{"compound": "a-ZnSnO₃", "system": "one Ne atom, at one cell's bottleneck, in a ring of 2 Sn, 4 Zn and 6 O atoms, centred 1.44 Å from the nearest atom of the undisturbed glass, closest contact Ne to O 2.18 Å", "method": "r²SCAN+rVV10", "remark": "not checked against measurements; a learned potential made the glass; bonds of the glass change", "overall permeation barrier along the optimal minimum-energy path (MEP) through the glass, referenced to the isolated gas species [eV]": 2.55, "change in the permeation barrier due to zero-point motion [eV]": 0.04}
{"compound": "a-LaAlO₃", "system": "one He atom", "method": "PBE0-D3(BJ) on r²SCAN+rVV10 geometries", "remark": "not checked against measurements; a learned potential made the glass; in some cells the top is approximate, as no saddle converged", "activation energy for permeation, from the gas phase to the top of the easiest path through the glass (median of 5 cells) [eV]": 1.18}
{"compound": "a-Y₂Si₂O₇", "system": "one N2 molecule, at one cell's bottleneck, in a ring of 4 Y, 2 Si and 6 O atoms, centred 1.15 Å from the nearest atom of the undisturbed glass, closest contact N to O 2.32 Å", "method": "r²SCAN+rVV10", "remark": "not checked against measurements; a learned potential made the glass; bonds of the glass change; a lower path may be missing", "overall permeation barrier along the optimal minimum-energy path (MEP) through the glass, referenced to the isolated gas species [eV]": 3.22, "E_a for diffusion (highest transition state on the easiest route through the glass vs. the most stable site) [eV]": 2.74, "change in the permeation barrier due to zero-point motion [eV]": 0.07}
{"compound": "amorphous CaMgSi2O6", "system": "one H2O molecule, at one cell's bottleneck, in a ring of 3 Mg, 2 Si and 5 O atoms, centred 1.52 Å from the nearest atom of the undisturbed glass, closest contact H to O 1.54 Å", "method": "rev-vdW-DF2 on r²SCAN+rVV10 geometries", "remark": "not checked against measurements; a learned potential made the glass; bonds of the glass change; for the intact gas, which may also react with the glass; one of the path's saddles is unconfirmed, so the barrier may be too low; a lower path may be missing", "overall permeation barrier along the optimal minimum-energy path (MEP) through the glass, referenced to the isolated gas species [eV]": 0.53, "E_a for diffusion (highest transition state on the easiest route through the glass vs. the most stable site) [eV]": 1.72}
{"compound": "a-Si₂N₂O", "system": "one N2 molecule, at one cell's bottleneck, in a ring of 7 Si, 5 N and 2 O atoms, centred 1.54 Å from the nearest atom of the undisturbed glass, closest contact N to O 2.27 Å", "method": "r²SCAN+rVV10", "remark": "not checked against measurements; a learned potential made the glass; for the intact gas, which may also react with the glass", "overall permeation barrier along the optimal minimum-energy path (MEP) through the glass, referenced to the isolated gas species [eV]": 4.39, "E_a for diffusion (highest transition state on the easiest route through the glass vs. the most stable site) [eV]": 3.81, "change in the permeation barrier due to zero-point motion [eV]": 0.07}
{"compound": "a-GeO₂", "system": "one NH3 molecule, diffusion bottleneck in a single cell, its center 2.81 Å from the closest atom of the guest-free glass, closest contact d(H–O) = 2.24 Å", "method": "r²SCAN+rVV10", "remark": "not checked against measurements; a learned potential made the glass; one of the path's saddles is unconfirmed, so the barrier may be too low; a lower path may be missing", "overall permeation barrier along the optimal minimum-energy path (MEP) through the glass, referenced to the isolated gas species [eV]": -0.27, "E_a for diffusion (highest transition state on the easiest route through the glass vs. the most stable site) [eV]": 1.18, "change in the permeation barrier due to zero-point motion [eV]": 0.05}
{"compound": "a-Na₂Si₂O₅", "system": "one triplet O2 molecule, diffusion bottleneck in a single cell, its center 0.59 Å from the closest atom of the guest-free glass, closest contact d(O···O) = 2.21 Å", "method": "PBE0-D3(BJ) on r²SCAN+rVV10 geometries", "remark": "not checked against measurements; a learned potential made the glass; bonds of the glass change; the search can miss sites where the gas takes an electron or reacts; a lower path may be missing", "overall permeation barrier along the optimal minimum-energy path (MEP) through the glass, referenced to the isolated gas species [eV]": 1.65, "E_a for diffusion (highest transition state on the easiest route through the glass vs. the most stable site) [eV]": 1.42}
{"compound": "a-ZrSiO₄", "system": "one H2O molecule, at one cell's bottleneck, in a ring of 4 Zr, 3 Si and 7 O atoms, centred 2.29 Å from the nearest atom of the undisturbed glass, closest contact H to O 1.90 Å", "method": "rev-vdW-DF2 on r²SCAN+rVV10 geometries", "remark": "not checked against measurements; a learned potential made the glass; for the intact gas, which may also react with the glass", "overall permeation barrier along the optimal minimum-energy path (MEP) through the glass, referenced to the isolated gas species [eV]": -0.09, "E_a for diffusion (highest transition state on the easiest route through the glass vs. the most stable site) [eV]": 0.97}
{"compound": "a-SiO₂ (normal density, bond-switching model)", "system": "one NO molecule, at one cell's bottleneck, in a ring of 7 Si and 7 O atoms, centred 2.3 Å from the nearest atom of the undisturbed glass, closest contact N to O 2.52 Å", "method": "rev-vdW-DF2 on r²SCAN+rVV10 geometries", "remark": "not checked against measurements; the glass is a bond-switching model; the search can miss sites where the gas takes an electron or reacts", "overall permeation barrier along the optimal minimum-energy path (MEP) through the glass, referenced to the isolated gas species [eV]": 0.80, "E_a for diffusion (highest transition state on the easiest route through the glass vs. the most stable site) [eV]": 1.10}
{"compound": "amorphous Hf2Si2O5N2", "system": "one He atom, at one cell's bottleneck, in a ring of 2 Hf, 2 Si, 2 N and 2 O atoms, centred 1.84 Å from the nearest atom of the undisturbed glass, closest contact He to O 2.06 Å", "method": "r²SCAN on r²SCAN+rVV10 geometries", "remark": "not checked against measurements; a learned potential made the glass", "overall permeation barrier along the optimal minimum-energy path (MEP) through the glass, referenced to the isolated gas species [eV]": 1.71}
{"compound": "a-Ga₂O₃", "system": "one Ar atom, at one cell's bottleneck, in a ring of 5 Ga and 5 O atoms, centred 1.67 Å from the nearest atom of the undisturbed glass, closest contact Ar to O 2.36 Å", "method": "r²SCAN+rVV10", "remark": "not checked against measurements; a learned potential made the glass; bonds of the glass change; a lower path may be missing; the top is approximate, as no saddle converged", "overall permeation barrier along the optimal minimum-energy path (MEP) through the glass, referenced to the isolated gas species [eV]": 4.70, "E_a for diffusion (highest transition state on the easiest route through the glass vs. the most stable site) [eV]": 4.50, "change in the permeation barrier due to zero-point motion [eV]": 0.04}
{"compound": "H-containing amorphous SiBCN (8 at.% H, simulated as Si₂₈B₂₄N₅₄C₈H₁₀)", "system": "one Xe atom, at one cell's bottleneck, in a ring of 5 Si, 4 B, 1 C and 8 N atoms, centred 1.65 Å from the nearest atom of the undisturbed glass, closest contact Xe to H 2.00 Å", "method": "PBE0-D3(BJ) on r²SCAN+rVV10 geometries", "remark": "not checked against measurements; the glass is a bond-switching model", "overall permeation barrier along the optimal minimum-energy path (MEP) through the glass, referenced to the isolated gas species [eV]": 1.68, "E_a for diffusion (highest transition state on the easiest route through the glass vs. the most stable site) [eV]": 2.02}